Computed values

compound, case, functional, remark, result
a free-standing (101) film of 8 cation layers cut from polar orthorhombic (Pca21) Hf0.5Zr0.5O2, "polar axis c, Hf and Zr in alternate planes, with 4 H2O taken up on each face per 37 Å² cell", one-shot HSE06 on r²SCAN+rVV10 orbitals and geometries, not checked against measurements; includes the effect of the field from its faces' net charge; it may have no barrier to the lower form; only metastable, "surface excess energy per unit area relative to the parent crystal and gaseous H2O at 0 K, averaged over both sides -0.227 J/m^2; formation energy relative to monoclinic P21/c bulk and gas-phase H2O at 0 K 0.8 meV per cation"
a free-standing (001) film of 6 cation layers cut from polar orthorhombic (Pca21) HfO2, "polar axis c, with 2 × (O replaced by NH) on each face per 26 Å² cell, faces named by its polarization as cut", HSE06 on r²SCAN+rVV10 geometries, "not checked against measurements; the film left that phase as it relaxed, and what it became depends on the search", "surface excess energy per unit area, averaged over the top and bottom surfaces and referenced to the crystal and free NH3 and H2O at 0 K 2.589 J/m^2; E_rel w.r.t. bulk monoclinic P21/c, NH3(g) and H2O(g) at 0 K 778.0 meV per cation"